Computed values

Compound; Symmetry; Theory; Average volume per atom [A^3/atom]
HfTi3O8; Pmmm; PET-OMAD-S+D3(BJ) (machine-learned potential); 11